DFT results

Q: What does HSE06 give for orthorhombic Ti3SiO8 in Immm (remark: doubtful: it includes the strain energy of another functional's geometry)?
A: The energy of mixing from TiO2 and SiO2 in the P42/mnm structure is 47.64 meV/atom.